| compound | system | functional | remark | mixing energy relative to isostructural MgFeClBr3 and MgFeClI3 sheets [meV/atom] |
|---|---|---|---|---|
| Mg2Fe2Cl2I5Br | two-dimensional crystal | LAK | doubtful: it includes the strain energy of another functional's geometry | -4.049 |